Compound, System, Theory, Remark, Result
amorphous SiO2 with 4.1 OH per nm², "reaction O-H* + MoO2Br2 → O-MoO2Br* + HBr at a full inhibitor layer of (dimethylamino)trimethylsilane (bound by SiMe3(NMe2) + H* → SiC3H9* + C2H7N; 2.8 per nm²), 1.45 nm² cell", rev-vdW-DF2//r2SCAN+rVV10, not checked against measurements; one patch of a glass that a learned potential made; the slab has a lower form, "transition-state energy (relative to the separated reactants) 1.14 eV; activation barrier (from the adsorbed state) 1.51 eV; shift of the transition-state energy by the inhibitor (inhibited less uninhibited surface, each at its best site) 0.99 eV; reaction energy (from the separated reactants to the adsorbed products) 0.37 eV; reaction energy (from the separated reactants to the separated products) 0.62 eV"
a-TiSi2O6, "reaction Ti-O + H2O → Ti-OH + H-O of one molecule with one Ti-O bond, at one 1.8 Å bond picked as typical, with the attacked Ti bonded to 5 O, and the leaving O to 1 Si and 1 Ti at an angle of 123° to the bond", rev-vdW-DF2 on r2SCAN+rVV10 geometries, "barely checked against measurements; a learned potential made the glass; probably about 0.2 eV too low, to judge by coupled cluster on molecules; the search is unsure in glasses with a metal; the attacked bond doesn't fully break; a higher saddle may lie on the way", transition-state energy (relative to the free gas and the empty glass) 0.57 eV
amorphous Si3N4 with 4.3 NH2 and 4.3 NH per nm², "reaction RuCpEt(CO)2 → Ru(C5H5)Et(CO)* + CO (RuCpEt(CO)2 = dicarbonyl(cyclopentadienyl)(ethyl)ruthenium) at a full inhibitor layer of acetic acid (bound by AcOH + NH2* → C2H3O2* + NH3; 4.3 per nm²), less one molecule per cell,, 1.16 nm² cell", HSE06-D3(BJ)//r2SCAN+rVV10, not checked against measurements; an unconfirmed saddle; its edge-sharing tetrahedra may be unusually reactive; one patch of a glass that a learned potential made; the slab has a lower form, "transition-state energy (relative to the separated reactants) 1.60 eV; activation barrier (from the adsorbed state) 2.46 eV; shift of the transition-state energy by the inhibitor (inhibited less uninhibited surface, each at its best site) 0.27 eV"
clean (110) surface of tungsten, "reaction [C2H5S]* + Mo(CO)6 → [C2H5S]Mo(CO)5* + CO at a full inhibitor layer of ethanethiol (bound by EtSH → C2H5S* + ½ H2; 6.1 per nm²), 1.48 nm² cell", r2SCAN+rVV10, "not checked against measurements; from a constrained structure, not a true saddle", transition-state energy (relative to the separated reactants) 4.11 eV; activation barrier (from the adsorbed state) 4.47 eV
Cu2O(100) slab with 5.6 bridge-bonded OH per nm² (native Cu oxide model), "reaction O-H* + MoOF4 → O-MoF4(OH)*, 1.43 nm² cell", optB88-vdW//r2SCAN+rVV10, r2SCAN+rVV10 missed its lab check on barriers, transition-state energy (relative to the separated reactants) -0.33 eV
clean (0001) surface of ruthenium, "reaction [C5H14NSi]* + HfCp2Cl2 → Cl* + [C5H14NSi]Hf(C5H5)2Cl* (HfCp2Cl2 = dichlorobis(cyclopentadienyl)hafnium) at a full inhibitor layer of (dimethylamino)trimethylsilane (bound by SiMe3(NMe2) → SiC5H14N* + ½ H2; 1.9 per nm²), 1.57 nm² cell", rev-vdW-DF2//r2SCAN+rVV10, not checked against measurements; an unconfirmed saddle, transition-state energy (relative to the separated reactants) 1.11 eV; activation barrier (from the adsorbed state) 1.61 eV
clean (110) surface of molybdenum, "reaction MoO2Cl2 → MoO2Cl* + Cl* at a full inhibitor layer of 1,3-dimethylimidazol-2-ylidene (bound by IMe → C5H7N2* + ½ H2; 2.6 per nm²), 1.54 nm² cell", r2SCAN+rVV10, "not checked against measurements; an unconfirmed saddle; the inhibitors move aside, over an unknown barrier", transition-state energy (relative to the separated reactants) -1.63 eV; activation barrier (from the adsorbed state) 0.16 eV
clean TiN(100), "reaction RuO4 → RuO4* (between the inhibitors) at a full inhibitor layer of benzotriazole (bound by benzotriazole → C6H4N3* + ½ H2; 5.0 per nm²), 1.78 nm² cell", rev-vdW-DF2//r2SCAN+rVV10, not checked against measurements; the top may be a constrained point on the way into the layer, transition-state energy (relative to the separated reactants) 2.47 eV
amorphous HfO2 film surface with an areal OH density of 6.7/nm², "reaction O-H* + Hf(OtBu)4 → O-Hf(OtBu)3* + tBuOH (Hf(OtBu)4 = tetrakis(tert-butoxo)hafnium) at a full inhibitor layer of trimethoxy(propyl)silane (bound by Si(nPr)(OMe)3 + H* → SiC5H13O2* + CH4O; 2.5 per nm²), 1.19 nm² cell", r2SCAN+rVV10, "not checked against measurements; from a constrained structure, not a true saddle; one patch of a glass that a learned potential made", "transition-state energy (relative to the separated reactants) 3.38 eV; shift of the transition-state energy by the inhibitor (inhibited less uninhibited surface, each at its best site) 5.46 eV"
amorphous Al2O3 film surface with an areal OH density of 7.2/nm², "reaction Mo(CO)6 → Mo(CO)5* + CO at a full inhibitor layer of butanoic acid (bound by nPrCOOH + OH* → C4H7O2* + H2O; 4.5 per nm²), less one molecule per cell,, 1.11 nm² cell", optB88-vdW//r2SCAN+rVV10, not checked against measurements; an unconfirmed saddle; one patch of a glass that a learned potential made; the reference layer relaxed to a lower form; the slab has a lower form, transition-state energy (relative to the separated reactants) 1.00 eV; activation barrier (from the adsorbed state) 2.10 eV
a-SrTiO3, "reaction Ti-O + H2O → Ti-OH + H-O of one molecule with one Ti-O bond, at one 1.76 Å bond picked for a low transition state, with the attacked Ti bonded to 5 O, and the leaving O to 1 Ti and 2 Sr at angles of 96° and 141° to the bond", r2SCAN+rVV10, "barely checked against measurements; a learned potential made the glass; other bonds change too; probably about 0.2 eV too low, to judge by coupled cluster on molecules; the search is unsure in glasses with a metal; the attacked bond doesn't fully break", transition-state energy (relative to the free gas and the empty glass) -0.50 eV
amorphous MoO3 with 4.1 × 10¹⁴ OH/cm² (model of Mo native oxide), "reaction O-H* + MoO2Cl2 → O-MoO2Cl* + HCl at a full inhibitor layer of (dimethylamino)trimethylsilane (bound by SiMe3(NMe2) + H* → SiC3H9* + C2H7N; 2.7 per nm²), less one molecule per cell,, 1.46 nm² cell", rev-vdW-DF2//r2SCAN+rVV10, "not checked against measurements; from a constrained structure, not a true saddle; one patch of a glass that a learned potential made", "transition-state energy (relative to the separated reactants) -0.03 eV; activation barrier (from the adsorbed state) 0.72 eV; shift of the transition-state energy by the inhibitor (inhibited less uninhibited surface, each at its best site) -0.19 eV"
clean TiSi2(001) with the C54 structure, "reaction Mo(MeCp)(CO)2(NO) → Mo(MeCp)(CO)2* + NO* (Mo(MeCp)(CO)2(NO) = dicarbonyl(methylcyclopentadienyl)(nitrosyl)molybdenum), 1.57 nm² cell", r2SCAN+rVV10, "this method missed its lab check on barriers; from a constrained structure, not a true saddle; the slab has a lower form", transition-state energy (relative to the separated reactants) -4.29 eV
hydrogenated amorphous SiCN with 39 atomic percent hydrogen (simulated as Si36N22C28H54), "reaction Si-C + CH3OH → Si-OCH3 + H-C of one molecule with one Si-C bond, at one 1.87 Å bond picked as typical, with the attacked Si bonded to 1 N and 3 C, and the leaving C to 2 H and 2 Si at angles of 105°, 113° and 117° to the bond", PBE0-D3(BJ) on r2SCAN+rVV10 geometries, "barely checked against measurements; the glass is a bond-switching model; probably about 0.2 eV too low, to judge by coupled cluster on molecules", transition-state energy (relative to the free gas and the empty glass) 2.39 eV; activation barrier (from the molecule's lowest state beside the bond) 2.89 eV
"Si(100)-(2×1) slab fully Cl-capped at the dimers, one Cl per dimer atom", "etch step (*Si)SiCl3 + Cl(g) → *Si• + SiCl4(g) (Cl• breaking the last Si-Si back bond; once the site has reacted with 2 Cl2), 1.18 nm² cell", r2SCAN+rVV10, this method missed its lab check on barriers; includes the strain of a crowded layer; semilocal DFT tends to lower or remove radicals' barriers; without the halogen atom's spin-orbit coupling, transition-state energy (relative to the separated reactants) 0.06 eV
methyl-terminated OSG (SiCOH) with Me/Si ≈ 0.33 (Si30C10O55H30 cell), "reaction Si-O + HCl → Si-Cl + H-O of one molecule with one Si-O bond, at one 1.62 Å bond picked for a low transition state, with the attacked Si bonded to 4 O, and the leaving O to 2 Si at an angle of 122° to the bond", r2SCAN on r2SCAN+rVV10 geometries, "barely checked against measurements; the glass is a bond-switching model; probably about 0.2 eV too low, to judge by coupled cluster on molecules", transition-state energy (relative to the free gas and the empty glass) 0.99 eV; activation barrier (from the molecule's lowest state beside the bond) 1.21 eV